First-principles data

Si0.5Ge0.5(100)-(2×1), with one H on each dimer atom, C atom (in C2H5; bonded to 3 H and C) of reacted C2H4 (turned into C2H5 (with H from the slab, on Si)), coverage 0.82 per nm² | HSE06 ΔSCF on r2SCAN+rVV10 geometries (remark: one random arrangement of the alloy; other products may be lower) | core-level C 1s binding energy (from the vacuum level of the adsorbate-free surface, calibrated to one measured line) 289.41 eV
F-atom loss on electron ionization of gaseous SiF₃(OH) (products: SiF₂(OH)⁺ + F + 2 e⁻) | ωB97M-V//ωB97X-D3(BJ) (remark: not checked against measurements) | thermochemical threshold energy at 0 K 15.15 eV
MgO (space group Fm-3m), Cl on O's site, charge +1, no free-carrier scattering, 1e20 defects/cm³, 300 K, relaxation-time approximation | r2SCAN + T-matrix and Boltzmann transport (remark: this method missed its lab check on dopants that give free carriers; the defect's scattering is probably a little low) | phonon frequency (below which 50% of the heat is carried) 5.6 THz | phonon mean free path (below which 50% of the heat is carried) 39 nm
wurtzite-type AlN with scandium substituted on 16.7% of the cation sites, (0001) layer biaxially strained by +3%, one Al₄₀Sc₈N₄₈ quasirandom cell, no configurational averaging | r2SCAN+rVV10 | volume per cation site 22.53 Å³ | c/a ratio 1.481 | mean internal parameter u 0.4008 | mean in-plane stress (positive if tensile) 10.2 GPa
single gas-phase pair of neutral N and Ta atoms, lowest-energy electronic solution found, vs. two non-interacting atoms | scalar-relativistic CCSD(T) (remark: not checked against measurements; lacks spin-orbit coupling, which matters here) | interaction energy (0.8 Å apart) 132.4 eV | interaction energy (0.9 Å apart) 74.11 eV | interaction energy (1 Å apart) 40.52 eV | interaction energy (1.1 Å apart) 20.85 eV | interaction energy (1.2 Å apart) 8.896 eV | interaction energy (1.3 Å apart) 1.472 eV
a free-standing (100) film of 6 cation layers cut from monoclinic (P21/c) Hf0.5Zr0.5O2, Hf and Zr in alternate planes, with 2 × (O added as a peroxide) on each face per 27 Å² cell | r2SCAN+rVV10 (remark: not checked against measurements; the k-mesh can miss a band edge) | ionisation energy (mean of both faces) 7.95 eV | electron affinity (mean of both faces) 4.80 eV | computed band gap (counting any surface states) 3.15 eV
amorphous SiO₂ surface bearing 4.1 OH groups per nm², reaction O-H* + SiMe2(C2H4CF3)(NMe2) → O-SiMe2(C2H4CF3)* + HNMe2 (SiMe2(C2H4CF3)(NMe2) = (dimethylamino)dimethyl(3,3,3-trifluoropropyl)silane), 1.45 nm² supercell, gas pressure 10 Pa | transition-state theory on HSE06-D3(BJ)//r2SCAN+rVV10 (remark: r2SCAN+rVV10 missed its lab check on sticking probabilities; one patch of a glass that a learned potential made; the saddle may be that of another motion; the slab has a lower form) | Arrhenius activation energy of the reaction from the adsorbed state (250 °C) 0.80 eV | log10 of the rate constant of the reaction from the adsorbed state in s⁻¹ (250 °C) 3.9 | log10 of the reverse rate constant in s⁻¹ (250 °C) -0.7 | log10 of the reaction probability per collision (250 °C) -4.5
gas-phase reaction PH2Br → PH + HBr | CCSD(T)//PBE0-D3(BJ) (remark: not checked against measurements) | reaction enthalpy at 298 K 218.6 kJ/mol
amorphous In-Ga-Zn-O (In:Ga:Zn = 4:2:3), O atom (bonded to 1 In, 1 Ga and 1 Zn; to 1 In, 2 Ga and 1 Zn without the defect; 2.45 Å from the defect) at an O vacancy holding one H (charge +1; as H on metal; the missing O was bonded to 1 In, 1 Ga and 1 Zn; nearest metals Ga at 2.0 Å, Zn at 2.0 Å, In at 2.2 Å, In at 3.2 Å and In at 3.3 Å) | LAK on r2SCAN geometries (remark: such values missed their lab check; a learned potential made the glass; includes a lasting rearrangement of the glass) | quadrupole coupling C_Q of ¹⁷O 4.50 MHz
Ga-doped m-Hf₀.₅Zr₀.₅O₂ (P21/c), 6.25 cat% Ga, with 1.56% compensating O vacancies, in-plane cell vectors of the polar phase's (001) plane scaled by -3% biaxial strain, own orientation of lowest energy, one special quasi-random Hf₁₅Zr₁₅Ga₂O₆₃ cell | HSE06 on r2SCAN+rVV10 geometries (remark: not checked against measurements) | computed band gap (counting any defect levels) 5.30 eV
ZnO, point defect Ta_Zn, charge state +3, free-carrier scattering neglected, directionally averaged | PBEsol (partly with r2SCAN force constants) + T-matrix and Boltzmann transport (remark: the same calculation in r2SCAN missed its lab check on dopants that give free carriers; the defect's scattering is probably a little low) | threshold defect concentration (lowering the lattice thermal conductivity at 300 K by 10%) 4.2e+18 cm⁻³ | threshold defect concentration (lowering the lattice thermal conductivity at 300 K by 50%) 6.3e+19 cm⁻³
β-Si3N4 (space group P63/m), Rh on Si's site, in the growth that favours it most, with chemical potentials relative to the elements of -0.36 eV for Rh and -1.6 eV for Si | r2SCAN with HSE06 band edges (remark: not checked against measurements) | formation energy with Fermi level at valence band top (charge +1) 4.89 eV | formation energy with Fermi level at valence band top (charge 0) 6.29 eV | formation energy with Fermi level at valence band top (charge -1) 8.71 eV | formation energy with Fermi level at valence band top (charge -2) 12.27 eV | formation energy with Fermi level in mid gap 5.83 eV
the gas-phase dissociative ionization e⁻ + ScI2(OH) → ScI(OH) + I⁺ + 2 e⁻ | CCSD(T)//ωB97X-D3(BJ) (remark: not checked against measurements; includes a large, rough spin-orbit shift) | thermochemical threshold energy at 0 K 14.06 eV
SiCl₃OC(CH₃)(CHC(CH₃)(O)) on the Si-termination of CoSi₂(111) | r2SCAN+rVV10//rev-vdW-DF2 (remark: the same calculation in rev-vdW-DF2 missed its lab check; a lower, chelated state may have been missed) | adsorption energy (negative if bound) -1.58 eV | formation energy (against CH4(g), H2O(g), SiH4(g), HCl(g) and H2(g)) 1.46 eV
first intermediate in the aqueous cleavage of the Si-N bond of Si(OH)2-NH in the ring Si(OH)2NH(SiH2NH)3 (a cluster model of silicon nitride) by water (helped by H3PO4), 3 further explicit waters, etchant at 1 mol/L, associative path; at this point: adduct | B3LYP-D4/C-PCM | Si-N distance (bond to the leaving group) 1.964 Å
gas-phase reaction GeH3(NEtMe) → GeH3(NHMe) + C2H4 | CCSD(T)//PBE0-D3(BJ) (remark: not checked against measurements) | activation enthalpy at 298 K (one step) 267.9 kJ/mol
amorphous TiO₂ surface bearing 4.1 OH groups per nm², reaction O-H* + Mo(MeCp)(CO)2(NO) → O-Mo(CO)2(NO)* + MeCpH (Mo(MeCp)(CO)2(NO) = dicarbonyl(methylcyclopentadienyl)(nitrosyl)molybdenum), 1.46 nm² surface unit cell | r2SCAN+rVV10 (remark: not checked against measurements; one patch of a glass that a learned potential made) | reaction energy (from the separated reactants to the adsorbed products) -0.51 eV | reaction energy (from the separated reactants to the separated products) 0.62 eV | desorption energy of the gaseous product 1.13 eV
the reaction RuO3* → RuO2* + O* on Ru(0001) precovered with 7.9 CO per nm², 1.02 nm² cell | optB88-vdW//rev-vdW-DF2 (remark: the same calculation in rev-vdW-DF2 missed its lab check on clean surfaces' barriers; any barrier to entering the layer is left out; the top lies below the separated reactants or products) | energy of the transition state relative to the gas-phase reactant -3.77 eV
cubic ordered ZnSe₀.₂₅S₀.₇₅ (space group P4̄3m, No. 215), point defect As_Se, alloy with ordered site occupancies | DFT-HSE06 (remark: not checked against measurements) | highest stable charge 1 e | lowest stable charge -1 e
clean TiN(100) surface, reaction ethanedithiol → C2H5S2* + H* (by S-H scission, on the surface's metal atoms; ethanedithiol = 1,2-ethanedithiol), 1.16 nm² surface unit cell | r2SCAN+rVV10 (remark: a structure isn't fully relaxed) | Bader charge of the reacting S atom at the transition state -0.32 e | Bader charge of the reacting H atom at the transition state -0.19 e
Pca2₁ ZrO₂ with 3.12% Ca on cation sites, compensated by vacancies on 1.56% of O sites, σ = 0, single SQS configuration, Zr₃₁CaO₆₃ | DFT-HSE06 (remark: not checked against measurements) | computed band gap (counting any defect levels) 5.09 eV
polar orthorhombic (Pca21) Hf0.5Zr0.5O2 with Ga on 6.25% of the cation sites, Sc on 6.25% of the cation sites and compensating vacancies on 3.12% of the O sites, stress-free, one quasi-random Hf14Zr14Ga2Sc2O62 cell | DFT-PBEsol (remark: not checked against measurements; a more distorted form of the stress-free polar phase is lower) | lattice constant a 5.234 Å | lattice constant b 5.032 Å | lattice constant c 5.057 Å
diamond cubic Si (space group Fd-3m), interstitial Ta | r2SCAN with HSE06 band edges (remark: a lower state may be missing; a charge may not be stable; such peaks were too low in GaN) | emission peak if radiative (electron capture at charge +1) 0.48 eV
surface reaction SiFCH₃_ads → CH₃_ads + SiF_ads over Mo(110) | harmonic transition-state theory on rev-vdW-DF2 (remark: this method missed its lab check on barriers) | log10 of the forward rate constant in s⁻¹ (200 °C) 9.9 | log10 of the forward rate constant in s⁻¹ (300 °C) 10.4 | log10 of the forward rate constant in s⁻¹ (400 °C) 10.8 | log10 of the backward rate constant in s⁻¹ (300 °C, per site at unit coverages) 3.6
water molecule taken up intact or as two OH groups by an amorphous oxide of indium, gallium and zinc in the atomic ratio 2:3:1, at a site beside a void where it rests at charge 0 as two hydroxyls, with O bonded to In at 2.09 Å, In at 2.21 Å, and O bonded to Zn at 1.94 Å, In at 2.14 Å, Fermi level at the conduction band minimum, against water vapour | DD-PBE0 (remark: a learned potential made the glass; not checked against measurements, and a related check on crystals missed; without dispersion; one site in one model) | formation energy (charge 0) -0.77 eV
Si2Cl6 adsorbed on bare monoclinic ZrO2(-111), coverage 0.75 per nm², reacted: split into Si2Cl4 (on O and Zr) and 2 × Cl (on Zr), 2 Si-Cl bonds opened | RPBE-D3//r2SCAN+rVV10 (remark: not checked against measurements; other products may be lower) | reactive adsorption energy from the gas (negative if exothermic) -3.22 eV
dissociative electron attachment to gas-phase SiH₂Cl yielding SiH₂⁻ + Cl | r2SCAN-D4//ωB97X-D3(BJ) (remark: not checked against measurements) | thermochemical threshold energy at 0 K 2.67 eV
ordinary oxygen site in the vicinity of the interface of amorphous Al₂O₃ on amorphous InGaZn₄O₇, 1.3 Å into the amorphous Al2O3 from interface 2, total charge +1, reaction: O-H → H on another O, sought towards the channel's middle | HISS + transition-state theory with a kT/h prefactor (remark: one path at one site in one model; the products have a lower arrangement; not checked against measurements) | log10 of the zero-point-corrected reverse rate per second (at 125 °C) 9.8 | log10 of the zero-point-corrected reverse rate per second (at 400 °C) 11.3
low-density amorphous InGaZnO₄ (5.24 g/cm³), In atom (bonded to 5 O and 1 H; to 6 O without the defect; 2.25 Å from the defect) at an O vacancy holding two H (charge 0; as two H on metals; the missing O was bonded to 2 In and 1 Ga; nearest metals Ga at 1.8 Å, In at 2.3 Å, In at 2.4 Å, Ga at 3.2 Å and Ga at 3.4 Å) | DFT-r2SCAN (remark: not checked against measurements; a learned potential made the glass; with the core hole its sign may differ) | initial-state In 1s binding-energy shift (relative to its element's mean in the defect-free film) 0.35 eV | initial-state In 1s binding-energy shift (relative to the same atom without the defect) 0.58 eV
one H2S molecule on free-standing monolayer h-BN with a triangular nine-atom hole (six B and three N) whose 9 rim atoms each carry one H | RPBE-D3(0) on r2SCAN+rVV10 geometries (remark: r2SCAN+rVV10 missed its lab check on the few such cases measured; partly strain, at r2SCAN+rVV10's lattice constant; only a gas that has settled in a well meets a barrier) | energy relative to the free gas (at the transition state for passing through) -0.030 eV
amorphous In-Zn oxide (In:Zn = 2:1), O atom (bonded to 2 In and 1 Zn; to 2 In and 2 Zn without the defect; 2.07 Å from the defect) at interstitial H (charge +1; as a hydroxyl; nearest metals In at 2.6 Å, In at 2.6 Å, Zn at 2.7 Å, Zn at 2.8 Å and Zn at 3.0 Å) | DFT-r2SCAN (remark: not checked against measurements; a learned potential made the glass; includes a lasting rearrangement of the glass; without the cell's charged background, about 0.2 eV higher per unit of positive charge; with the core hole its sign may differ) | initial-state O 1s binding-energy shift (relative to its element's mean in the defect-free film) -0.14 eV | initial-state O 1s binding-energy shift (relative to the same atom without the defect) -0.27 eV
alpha-quartz GeO2 (space group P3121), vacancy of Ge next to interstitial H, charge -1 | DFT-r2SCAN (remark: such values missed their lab check) | initial-state O 1s binding-energy shift from the perfect crystal (one atom 1.0 Å from the defect's centre) 0.69 eV | initial-state O 1s binding-energy shift from the perfect crystal (one atom 1.8 Å from the defect's centre) -1.69 eV | initial-state O 1s binding-energy shift from the perfect crystal (one atom 2.1 Å from the defect's centre) 0.93 eV | initial-state O 1s binding-energy shift from the perfect crystal (one atom 2.3 Å from the defect's centre) -2.95 eV | initial-state Ge 2p binding-energy shift from the perfect crystal (one atom 2.4 Å from the defect's centre) -0.33 eV | initial-state Ge 2p binding-energy shift from the perfect crystal (one atom 3.2 Å from the defect's centre, the lower in value of 2 sorts there) -1.60 eV